DFT results

Q: What does GLLB-SC give for scheelite-type silver perrhenate (biaxially strained by +3.6% in the (100) plane, cell otherwise fixed)?
A: The calculated energy gap is 4.22 eV.

Task: estimate the PBE+D3(BJ) result for nevskite (bismuth monoselenide) (ε_biax = -1.6% in the (0001) plane) (remark: doubtful).
Answer: strain along the (0001) plane normal 1.901 %